reaction Zn(C2H5)2* → Zn(C2H5)* + C2H5* on Ir(111) precovered with 2.5 Me-amd per nm², 1.61 nm² cell, Me-amd: N,N'-dimethylacetamidinate | rev-vdW-DF2 (remark: this method missed its lab check on clean surfaces' barriers; an adsorbed state may be short-lived; the saddle is mainly another motion than the bond's breaking) | activation energy from the adsorbed reactant 0.05 eV
surface reaction HCOOH(ads) → HCO(ads) + OH(ads) on CH₂CHCH₂-covered Rh(111) (3.0 CH₂CHCH₂ per nm²), cell cross-section 1.01 nm^2 | optB88-vdW//rev-vdW-DF2 (remark: the same calculation in rev-vdW-DF2 missed its lab check on clean surfaces' barriers) | activation energy from the adsorbed reactant 0.32 eV
MoO₂I₂* dissociation to MoO₂I* + I* on I/Mo(321) with an initial coverage of 5.4 I atoms/nm², cell cross-section 1.11 nm^2 | rev-vdW-DF2 (remark: this method missed its lab check on clean surfaces' barriers; the layer rearranges into a higher form than its reference, and a lower one may exist; the saddle has no imaginary mode on a rigid slab) | activation energy from the adsorbed reactant 1.44 eV
reaction Ru(Me-amd)2(CO)2* → Ru(Me-amd)(CO)2* + Me-amd* on Ru(0001) precovered with 15.7 Zn per nm², 1.59 nm² cell, Me-amd: N,N'-dimethylacetamidinate | optB88-vdW//rev-vdW-DF2 (remark: the same calculation in rev-vdW-DF2 missed its lab check on clean surfaces' barriers; DFT didn't follow the whole path) | activation energy from the adsorbed reactant 0.51 eV | apparent activation barrier, referenced to the gas-phase reactant -0.28 eV